Calculated properties

PBE run on KAuBr₂ (P-3m1) finished: softest optical mode frequency at q = 0 (negative if unstable) = 12.25 1/cm
rigid-ion Morse (force field) run on GeSi₂O₆ (C2), (001) biaxial strain, ε = +1% finished: strain energy = 0.614 meV atom⁻¹, mean in-plane stress σ∥ (positive = tensile) = 0.730 GPa
r2SCAN run on Os2InZn4Ga (R-3m) (remark: doubtful: it includes the strain energy of another functional's geometry) finished: E_f = 0.35 eV/atom
PW91 run on AlGaAs2 (F-43m) finished: computed VBM–CBM gap = 0.87 eV